compound; system; functional; remark; result
amorphous InGaZnO4 with a low mass density of 5.53 g cm⁻³; "In atom (neighbours O at 2.06, 2.07, 2.12, 2.22, 2.37 and 2.42 Å; nearest metal Zn at 2.96 Å; 4.57 Å from the defect) at an O vacancy (charge +1; the missing O was bonded to 3 In and 1 Ga; nearest metals In at 1.7 Å, Ga at 2.0 Å, In at 2.5 Å, In at 2.5 Å and Zn at 3.3 Å)"; r2SCAN meta-GGA; "a learned potential made the glass; this form is never the stable one in HSE06"; "atomic s spin population ρ_s in the PAW sphere 0.002 electrons; p-projected spin density integrated over the atomic PAW sphere 0.001 electrons; spin-up minus spin-down d occupation in the atom's PAW sphere 0.001 electrons"
amorphous multicomponent oxide with In, Ga and Zn cations in a mole ratio of 5:1:6; "Ga atom (neighbours O at 1.80, 1.82 and 1.86 Å; nearest metal Zn at 2.91 Å; 1.6 Å from the defect) with the most spin in its sphere at an O vacancy (charge +1; the missing O was bonded to 1 In, 1 Ga and 2 Zn; nearest metals Ga at 1.6 Å, In at 2.1 Å, Zn at 2.2 Å, Zn at 2.9 Å and Zn at 2.9 Å)"; LAK on r²SCAN geometries; "a learned potential made the glass; it may ionize in a larger cell; this form is never the stable one in HSE06"; "atomic s spin population ρ_s in the PAW sphere 0.041 electrons; p-projected spin density integrated over the atomic PAW sphere 0.071 electrons; spin-up minus spin-down d occupation in the atom's PAW sphere 0.013 electrons"
amorphous Ga-Zn oxide (Ga:Zn = 5:1); "O atom (neighbours Ga at 1.88 Å (which has 4 O), Ga at 1.89 Å (3 O), Ga at 1.95 Å (5 O); 3.02 Å from the defect) at an O vacancy (charge +1; the missing O was bonded to 2 Ga and 1 Zn; nearest metals Ga at 1.9 Å, Ga at 2.0 Å, Zn at 2.5 Å, Ga at 3.0 Å and Ga at 3.2 Å)"; r2SCAN meta-GGA; "a learned potential made the glass; this form is never the stable one in HSE06"; "atomic s spin population ρ_s in the PAW sphere 0.007 electrons; p-projected spin density integrated over the atomic PAW sphere 0.040 electrons"
amorphous multicomponent oxide with In, Ga and Zn cations in a mole ratio of 3:1:2; "O atom (neighbours Ga at 1.83 Å (which has 5 O), In at 2.08 Å (4 O), In at 2.18 Å (6 O); 3.08 Å from the defect) at an O vacancy (charge +1; the missing O was bonded to 4 In; nearest metals In at 1.9 Å, In at 2.2 Å, In at 2.3 Å, In at 2.4 Å and Ga at 3.4 Å)"; LAK on r²SCAN geometries; "a learned potential made the glass; it may ionize in a larger cell"; "atomic s spin population ρ_s in the PAW sphere 0.005 electrons; p-projected spin density integrated over the atomic PAW sphere 0.068 electrons"
In-Zn-O in the amorphous phase (In:Zn at. ratio 1:3); "Zn atom (neighbours O at 1.91, 1.95 and 1.96 Å; nearest metal Zn at 2.84 Å; 2.03 Å from the defect) at an O vacancy (charge +1; the missing O was bonded to 1 In and 3 Zn; nearest metals Zn at 1.9 Å, Zn at 2.0 Å, Zn at 2.1 Å, In at 2.2 Å and Zn at 3.1 Å)"; r2SCAN meta-GGA; "a learned potential made the glass; it may ionize in a larger cell; this form is never the stable one in HSE06"; "atomic s spin population ρ_s in the PAW sphere 0.014 electrons; p-projected spin density integrated over the atomic PAW sphere 0.024 electrons; spin-up minus spin-down d occupation in the atom's PAW sphere 0.013 electrons"
amorphous Ga2O3; "Ga atom (neighbours O at 1.79, 1.81, 1.81 and 1.97 Å; nearest metal Ga at 2.84 Å; 2.7 Å from the defect) at interstitial H (charge 0; as unbonded H; nearest metals Ga at 2.4 Å, Ga at 2.7 Å, Ga at 2.8 Å, Ga at 2.9 Å and Ga at 3.0 Å)"; HSE06 on r²SCAN geometries; "a learned potential made the glass; this form is never the stable one in HSE06"; "atomic s spin population ρ_s in the PAW sphere -0.001 electrons; p-projected spin density integrated over the atomic PAW sphere -0.002 electrons; spin-up minus spin-down d occupation in the atom's PAW sphere 0.000 electrons"
In-Zn-O in the amorphous phase (In:Zn at. ratio 1:2); "O atom (neighbours Zn at 1.92 Å (which has 4 O), In at 2.20 Å (6 O), In at 2.28 Å (6 O), In at 2.31 Å (6 O); H at 2.24 Å; 2.24 Å from the defect) at interstitial H (charge 0; as H on metal; nearest metals Zn at 1.7 Å, Zn at 1.8 Å, In at 2.3 Å, In at 2.7 Å and Zn at 3.5 Å)"; LAK on r²SCAN geometries; "a learned potential made the glass; this form is never the stable one in HSE06"; "atomic s spin population ρ_s in the PAW sphere 0.006 electrons; p-projected spin density integrated over the atomic PAW sphere 0.124 electrons"
amorphous multicomponent oxide with In, Ga and Zn cations in a mole ratio of 3:2:1; "Zn atom (neighbours O at 1.97, 2.00, 2.02, 2.08 and 2.10 Å; nearest metal Ga at 2.96 Å; 7.36 Å from the defect) at interstitial H (charge 0; as H on metal; nearest metals Ga at 1.8 Å, In at 2.0 Å, Zn at 2.4 Å, In at 2.5 Å and Ga at 2.8 Å)"; HSE06 on r²SCAN geometries; "a learned potential made the glass; the structure isn't a minimum in HSE06; this form is never the stable one in HSE06"; "atomic s spin population ρ_s in the PAW sphere -0.010 electrons; p-projected spin density integrated over the atomic PAW sphere -0.009 electrons; spin-up minus spin-down d occupation in the atom's PAW sphere 0.068 electrons"
amorphous In-Ga-Zn oxide (In:Ga:Zn = 1:1:2); "In atom (neighbours O at 2.07, 2.12, 2.12, 2.18 and 2.18 Å; nearest metal Zn at 2.91 Å; 4.66 Å from the defect) at an O vacancy holding one H (charge 0; as H on metal; the missing O was bonded to 1 Ga and 3 Zn; nearest metals Zn at 1.8 Å, Ga at 1.8 Å, Zn at 2.9 Å, Zn at 3.4 Å and Zn at 3.4 Å)"; r2SCAN meta-GGA; "a learned potential made the glass; this form is never the stable one in HSE06"; "atomic s spin population ρ_s in the PAW sphere 0.002 electrons; p-projected spin density integrated over the atomic PAW sphere 0.001 electrons; spin-up minus spin-down d occupation in the atom's PAW sphere 0.001 electrons"
amorphous multicomponent oxide with In, Ga and Zn cations in a mole ratio of 1:3:6; "O atom (neighbours Ga at 1.82 Å (which has 3 O), Zn at 1.88 Å (3 O), Zn at 1.94 Å (4 O); 3.16 Å from the defect) at an O vacancy holding one H (charge 0; as H on metal; the missing O was bonded to 1 Ga and 3 Zn; nearest metals Ga at 1.8 Å, Zn at 1.9 Å, Zn at 2.4 Å, Zn at 2.7 Å and Ga at 2.9 Å)"; r2SCAN meta-GGA; "a learned potential made the glass; it may ionize in a larger cell; this form is never the stable one in HSE06"; "atomic s spin population ρ_s in the PAW sphere 0.008 electrons; p-projected spin density integrated over the atomic PAW sphere 0.067 electrons"
Ga-Zn-O in the amorphous phase (Ga:Zn at. ratio 1:2); "O atom (neighbours Ga at 1.86 Å (which has 5 O), Zn at 1.91 Å (4 O), Zn at 1.94 Å (4 O); 2.46 Å from the defect) at interstitial H (charge 0; as H on metal; nearest metals Zn at 1.8 Å, Zn at 1.8 Å, Zn at 2.0 Å, Zn at 2.6 Å and Ga at 2.8 Å)"; r2SCAN meta-GGA; "a learned potential made the glass; the structure isn't a minimum in HSE06; this form is never the stable one in HSE06"; "atomic s spin population ρ_s in the PAW sphere 0.001 electrons; p-projected spin density integrated over the atomic PAW sphere 0.068 electrons"
amorphous In-Ga-Zn oxide (In:Ga:Zn = 1:4:1); "Zn atom (neighbours O at 1.90, 1.96, 1.98, 2.11 and 2.30 Å; nearest metal Ga at 2.70 Å; 5.19 Å from the defect) at an O vacancy (charge +1; the missing O was bonded to 1 In, 1 Ga and 1 Zn; nearest metals Ga at 1.7 Å, In at 2.0 Å, Zn at 2.5 Å, Ga at 3.2 Å and Ga at 3.5 Å)"; r2SCAN meta-GGA; "a learned potential made the glass; this form is never the stable one in HSE06"; "atomic s spin population ρ_s in the PAW sphere 0.002 electrons; p-projected spin density integrated over the atomic PAW sphere 0.002 electrons; spin-up minus spin-down d occupation in the atom's PAW sphere 0.003 electrons"